Calculated properties

1. C₂BiO₃ [C2/m], ε_biax = -0.8% in the (100) plane: HSE06+D3 longest Bi bond length in the first coordination shell 2.386 Å, (100) out-of-plane strain 0.642 %